DFT results

When monoclinic La6SbAs2Te3 [C2/m] is calculated with r2SCAN+rVV10, the lanthanum 5d occupation number per atom is 2.1, the lanthanum 4f occupation number per atom is 0.2, the occupied La 4f band centre relative to EF is -2.19 eV, the antimony 5s occupation number per atom is 1.5, the occupied Sb 5s band centre relative to EF is -9.25 eV and the antimony 5p occupation number per atom is 3.7.

When trigonal CaTaAsO6 [P-31c] is calculated with r2SCAN meta-GGA, the oxygen electric field gradient (Vzz) is 8.55 ×10²¹ V/m², the O quadrupolar asymmetry parameter ηQ is 0.30, the magnitude of CQ(O) is 5.29 MHz and the highest nuclear quadrupole resonance frequency of oxygen is 1.56 MHz.

We ran r2SCAN+rVV10 on Cs2KTlCl6 [Fm-3m] and found that its theoretical minimum direct band gap with spin-orbit coupling is 2.93 eV.

We ran r2SCAN+rVV10 on tetragonal Cu2MnSiTe4 [I-42m] and found that its electron density-of-states effective mass is 1.4 mₑ, its conduction-band effective DOS at 300 K is 4.3e+19 per cm³, its gap to the next-higher conduction band in the same spin channel is 0.45 eV, its effective mass of holes is 0.76 mₑ, its hole DOS mass mdh is 1.5 mₑ and its valence-band effective DOS at 300 K is 4.4e+19 per cm³.

When orthorhombic ordered Hf0.5Ti0.5Pt [Amm2] is calculated with r2SCAN meta-GGA, the maximum ρλ over the transport axes is 28.3 ×10⁻¹⁶ Ω m².

We ran r2SCAN shifted to the HSE06 gap on cubic Fr2NaAlH6 [Fm-3m] and found that its direct absorption edge (α = 10 μm⁻¹) is 4.63 eV, its direct optical absorption coefficient α at λ = 589 nm is 0.00 per μm and its photovoltaic efficiency limit of a 0.5 μm film from direct optical transitions is 0.1 %.

When tetragonal Zn2SiSe4 [I-42m] is calculated with r2SCAN meta-GGA, the zinc 3d occupation number per atom is 10, the Zn 3d-band center vs. VBM (occupied states) is -6.32 eV, the silicon 3p occupation number per atom is 2.3, the selenium 4p occupation number per atom is 4.8 and the Se 4p-band center vs. VBM (occupied states) is -2.31 eV.

We ran r2SCAN meta-GGA on hexagonal LaPd2Al3 [P6/mmm] and found that its unscreened Drude plasma energy is 5.57 eV, its minimum Drude plasma frequency over polarization directions is 5.15 eV, its lowest plasmon energy is 14.59 eV, its solar energy absorption of an opaque layer is 41 %, its T_vis of a 10 nm film is 31 % and its hyperbolic bandwidth is 0.00 eV.

We ran r2SCAN+rVV10 on Rb2Ba3Cu2Sb2S10 [C2/m] and found that its S–S nearest-neighbor distance is 2.15 angstrom, its Cu–S nearest-neighbor distance is 2.25 angstrom, its Sb–S nearest-neighbor distance is 2.43 angstrom, its Ba–S nearest-neighbor distance is 3.18 angstrom and its Rb–S nearest-neighbor distance is 3.39 angstrom.

When Ba2ScPd4Sb3 [P-4m2] is calculated with r2SCAN meta-GGA, the hyperbolic bandwidth is 0.00 eV and the average interband dielectric loss factor ε″ over the 800–2500 nm band is 23.

When cubic Tl2YNpO6 [Fm-3m] is calculated with HSE06 hybrid DFT, the theoretical band-gap energy is 1.66 eV.

We ran r2SCAN meta-GGA on PrNi2In [Pmma] and found that its mean Bader atomic volume of praseodymium is 21.1 Å³, its mean Bader atomic volume of nickel is 14.4 Å³ and its mean Bader atomic volume of indium is 25.7 Å³.